DFT results

ZrGeSi2O8 in I-4, +1.5% biaxial strain in the (001) plane
functional: GGA-PBE
computed minimum direct energy gap: 2.162 eV

PdNiGe2 in P21/m, -1.5% biaxial strain in the (010) plane
functional: CHGNet 0.3.0 (machine-learned potential)
strain energy Es: 1.556 meV per atom
avg. in-plane stress (+ = tension): -0.958 GPa